Simulation summary

## CaAgSb (P6_3mc)
SevenNet-0+D3(BJ) (machine-learned potential) results
elastic constant C44: 25.99 GPa
Poisson's ratio (Hill average): 0.340
longitudinal speed of sound in a polycrystal: 3.587 km/s
transverse speed of sound in a polycrystal: 1.767 km/s
elastic Debye temperature: 204.8 K

## manganese aluminum (MnAl) (Pm-3m), +1% biaxial strain in the (111) plane
DFT (r2SCAN) results
density of states within about 0.2 eV of the Fermi level: 0.503 states/eV per atom
mean Fermi velocity: 5.523 10⁵ m/s
spin polarisation near the Fermi level: -44.14 %
largest spin moment on one atom: 3.454 μB
energy relative to the unstrained cell: 2.424 meV/atom
mean in-plane stress, positive in tension: 2.935 GPa
experiment: unstrained MnAl (τ, P4/mmm): ordered moment 1.94 μB (for Mn)

## AlPS2Te2 (P1)
DFT (r2SCAN) results
mean electronic relative permittivity: 6.919
long-wavelength refractive index (mean over directions): 2.630

## BaPtSi3 (I4mm)
r2SCAN+SOC results
calculated band gap: 0.0 eV
experiment: band gap 0 eV (BaNiSn3 type, a metal, no gap)